Calculated properties

Formula  Space group  Case  experiment  Functional  Remark  Result
TaWS2Se2  R3m  Br substituting for Se (next to 3 W), 1 in 8  -  r2SCAN+D3(BJ)  -  substitutional energy 0.8 eV
YB2C2  I4/mcm  -  -  OFR2  -  D(E) averaged from about 0.2 eV below to about 0.2 eV above E_F 0.169 states/eV per atom
Ru2Ni  Cmcm  -  -  HSEsol  -  D(E) averaged from about 0.4 eV below to about 0.4 eV above E_F 0.815 states/eV per atom
niobium oxide arsenate  P4/n  (100) surface, 13.2 Å slab  -  DFT-HSE06  -  computed energy band gap 4.2 eV
Fe4NiAl3  Cmmm  -  -  EAM (force field)  -  G_VRH 51.83 GPa; polycrystalline Young's modulus (Hill) 133.3 GPa; highest zone-center phonon frequency of the computed cell 347.9 cm⁻¹; polycrystalline Poisson's ratio ν (Hill average) 0.286; polycrystalline longitudinal sound velocity 5.455 km/s; polycrystalline transverse sound velocity 2.986 km/s
V2TiO5  Cmcm  (010) surface, 9.6 Å slab  -  DFT-HSE06  -  CBM depth below vacuum 3.6 eV
CoV  -  (110) film, about 10 Å thick  -  DFT-r2SCAN  -  magnetic moment per atom 0.7 μ_B/atom
TiCrC2  P63/mmc  Si substituting for C, 1 in 16  -  vdW-DF3-opt1  -  D(E) averaged from about 0.4 eV below to about 0.4 eV above E_F 0.368 states/eV per atom
NaHfZr2O6  Cm  -  -  DFT-PBEsol  -  E_form -3.1 eV/atom
Sn3PbSe2Te2  Fmm2  -  -  DFT-r2SCAN  -  average distance d_avg from Sn to the 6 nearest atoms 3.164 Å
YBr3  R-3  -  -  HSE06+D3(BJ)  doubtful  electron effective mass 1.57 mₑ
Ag5Cu4  P31m  (10-10) surface, 12.4 Å slab  -  DFT-PBEsol  -  surface formation energy 1.2 J/m2
VPd3  Pm-3m  Pb substituting for V, 25% Pb  -  DFT (LDA)  not the ground state  D(E) averaged from about 0.4 eV below to about 0.4 eV above E_F 0.925 states/eV per atom; spin polarization P close to the Fermi level 54.83 %; net spin magnetisation per cell 3.173 μB; maximum site-projected spin moment 1.017 μB
Cu2InBSe4  I-4  Br_Se, site fraction 1/20  -  DFT-PBEsol  doubtful: the moment doesn't fit the electron count, so bands are partly filled on this k-mesh  net spin magnetisation per cell 0.554 μB; maximum site-projected spin moment 0.132 μB
Ba3Mn2WO9  P-3m1  neutral V_Mn, 30-site supercell  -  DFT-HSE06  -  computed occupied-unoccupied gap 0.897 eV; net spin magnetisation per cell 9 μB; maximum site-projected spin moment 2.837 μB
Rb2PuCl6  P-3m1  (10-10) surface, 12.5 Å slab  -  DFT-PBEsol  -  IP 5.2 eV
L1₂-ordered Pt3Ag  -  (311) surface, 7.1 Å slab  -  DFT-PBEsol  doubtful  D(E) averaged from about 0.2 eV below to about 0.2 eV above E_F 1.209 states/eV per atom
La2ScTiO6  P21/c  -  -  DFT-r2SCAN  -  E_form -3.7 eV/atom
ZrSe2Br2  P-1  2D slab, N = 2 layers  -  HSE06+D3  -  cleavage energy E_cl 0.2 J/m2
MgZn2O3  Fmmm  -  -  DFT-r2SCAN  -  lattice parameter a 4.255 Å; b-axis lattice constant 4.257 Å; cell length c 12.74 Å; ρ 5.845 g cm⁻³; average nearest-neighbor distance 2.116 Å; average distance d_avg from Mg to the 6 nearest atoms 2.120 Å
SrMgPd2  R-3m  -  -  DFT (LDA)  doubtful: it includes the strain energy of another functional's geometry  E_form -0.6 eV/atom
laurionite-type SrHOI  -  (010) surface, 10.5 Å slab  -  DFT-HSE06  -  computed E_g (direct) 4.342 eV
MgCuP  P63mc  (10-10) surface, 10.2 Å slab  -  AM05  -  workfunction 4.1 eV
ZrPt5Zn4  P4/mmm  neutral Pt interstitial, 40-atom cell  -  WC  -  D(E) averaged from about 0.4 eV below to about 0.4 eV above E_F 0.363 states/eV per atom
Ga6AlAsSb6  R3m  neutral As_i, 42-site supercell  -  DFT-HSE06  -  D(E) averaged from about 0.4 eV below to about 0.4 eV above E_F 0.096 states/eV per atom
TaPt4  I4/m  -  -  DFT (LDA)  doubtful: it includes the strain energy of another functional's geometry  E_form -0.6 eV/atom
ordered Ga0.5Al0.5P0.5Sb0.5  P3m1  neutral Sb_P (site 1 of 3), relative to the pure elements, supercell of 48 atoms  -  DFT-HSE06  doubtful: it includes the strain energy of another functional's geometry  formation energy E_f 0.5 eV
NbV3Te8  R-3m  2D slab, 1 ML  -  r2SCAN+D3(BJ)  -  E_form -0.3 eV/atom
NiAu5In4  C2/m  (110) surface, 11.8 Å slab  -  DFT-HSE06  doubtful: it includes the strain energy of another functional's geometry  surface formation energy 0.7 J/m2
ScCrO4  I41/amd  (110) surface, 7.2 Å film  -  DFT-PBEsol  -  surface formation energy 0.7 J/m2
BaMgInGa3  P3m1  -  -  SOGGA11  -  V/N 27 Å³ per atom
B-Ta2O5  C2/c  Cd substituting for Ta, 1 in 8  undoped Ta2O5 (phase not stated): band gap = 4.0 eV  revPBE0  -  computed widest gap in the density of states around E_F 2.950 eV; computed occupied-unoccupied gap 2.950 eV; net spin magnetisation per cell 3 μB; maximum site-projected spin moment 1.124 μB